crystal, case, functional, "near-Fermi-level density of states (DOS, window half-width ≈ 0.2 eV) [states/eV per atom]"
orthorhombic platinum silicide(001), film thickness 8.9 Å, DFT-PBEsol, 0.419